DFT results

We ran r²SCAN on a B dopant on a C site (site 2 of 2) in beta-Nb2C (1 in 9) and found that its a-axis length is 5.444 Å, its lattice constant c is 4.960 Å, its mean distance between the dopant and its 6 nearest neighbours is 2.230 Å and its change in average atomic volume is 0.738 %.

When a Si dopant on a P site (site 5 of 7) in In7GaP7As (space group Pm) (1 in 14) is calculated with r²SCAN, the a-axis length is 7.222 Å, the lattice parameter b is 4.117 Å, the lattice constant c is 13.71 Å, the mean distance between the dopant and its 4 nearest neighbours is 2.549 Å and the change in average atomic volume is 0.432 %.

We ran r²SCAN on Pb2Sn4S3Se3 (space group P2/m) and found that its a-axis length is 7.306 Å, its lattice parameter b is 4.224 Å, its lattice constant c is 10.35 Å, its crystal density is 6.356 g cm⁻³, its mean nearest-neighbor separation is 2.956 Å and its lattice angle β of the conventional cell is 90.04 °.

We ran GGA-PBEsol on Lu substituting for Ti in rhombohedral BaTiO3 (space group R3m) (1 in 7) and found that its a-axis length is 5.693 Å, its lattice constant c is 6.987 Å, its mean distance between the dopant and its 6 nearest neighbours is 2.162 Å and its change in average atomic volume is 2.998 %.

When Nb substituting for Mo in Hg2Mo2O7 (space group P2/c) (1 in 8) is calculated with r²SCAN (remark: doubtful: the cells may differ in a second way, such as a distortion that only some of them made, so their differences needn't come from the stated change), the a-axis length is 6.016 Å, the lattice parameter b is 3.904 Å, the lattice constant c is 14.32 Å and the change in average atomic volume is -2.837 %.

When intermetallic Ta2NbWRu2 (space group Cmmm) is calculated with r²SCAN, the a-axis length is 4.467 Å, the lattice parameter b is 13.56 Å and the lattice constant c is 3.185 Å.

When Fe substituting for Ni in Sc3Ru2Ni (space group P4/mmm) (1 in 4) is calculated with r²SCAN, the a-axis length is 3.222 Å, the lattice constant c is 9.370 Å, the mean distance between the dopant and its 14 nearest neighbours is 2.950 Å and the change in average atomic volume is 0.990 %.

When As substituting for Sn in stannite Cu2CdSnS4 (space group I-42m) (1 in 4) is calculated with r²SCAN, the a-axis length is 5.573 Å, the lattice constant c is 10.85 Å, the mean distance between the dopant and its 4 nearest neighbours is 2.399 Å and the change in average atomic volume is -0.611 %.